Calculated properties

When monoclinic Ca2SbN3 [C2/c, No. 15] is calculated with HSEsol, the mean atomic volume is 15.5 Å3/atom. When SrGa4O7 [C2/c] (+0.8% uniaxial strain along [001]) is calculated with N12-SX, the calculated Eg^dir is 4.628 eV. When tetragonal NiRh2 [I4/mmm, No. 139] is calculated with PET-OMat-S (machine-learned potential), the mean atomic volume is 13.0 Å3/atom. When rhombohedral ScYO3 [R-3, No. 148] (using the ScInO3 cell parameters) is calculated with HSE06, the calculated Eg^dir is 6.486 eV. We ran HSE06 on trigonal SnGe6C [P3m1, No. 156] (+2.25% strain along the [0001] axis, no transverse cell relaxation) and found that its calculated Eg is 0.00 eV. We ran BEEF-vdW on Rb2Na2MgZn3As4 [Fmm2] (at 4.5 GPa) and found that its mean atomic volume is 22.8 Å3/atom. We ran PET-MAD-S 1.6 (machine-learned potential) on monoclinic LaYTl2Te3S [Pm, No. 6] and found that its polycrystalline transverse sound velocity is 1.620 km s⁻¹ and its Debye temperature derived from elastic moduli is 163.5 K. We ran HSEsol on tetragonal InGaTe2 [P4/mmm, No. 123] (external pressure of 3 GPa) (remark: doubtful) and found that its average Fermi velocity is 8.316 10⁵ m/s. When RuPdGa2 [Fm-3m] is calculated with HISS, the C44 is 85.22 GPa, the Poisson's ratio (Hill) is 0.344, the longitudinal wave speed cL in a polycrystal is 5.353 km s⁻¹, the polycrystalline transverse sound velocity is 2.610 km s⁻¹ and the Debye temperature derived from elastic moduli is 365.4 K. We ran r2SCAN+D3(BJ) on rhombohedral Ga3Al4Sb7 [R3m, No. 160] and found that its heat of formation is -0.22 eV per atom. When rhombohedral In3Al2N3As2 [R3m, No. 160] is calculated with PBEsol, the lowest zone-center optical phonon frequency (negative if imaginary) is 27.50 cm-1. We ran PET-OMat-S (machine-learned potential) on trigonal TiSi5C6 [P3m1, No. 156] and found that its modulus of rigidity (Hill average) is 125.2 GPa, its Hill-averaged Young's modulus is 309.4 GPa, its C11 is 417.1 GPa, its C12 is 101.2 GPa, its C13 is 68.10 GPa and its C33 is 444.3 GPa.